DFT results

With DFT (r2SCAN), we obtain for HgSiO2 (space group Fd-3m) a ΔHf of -2.03 eV/atom.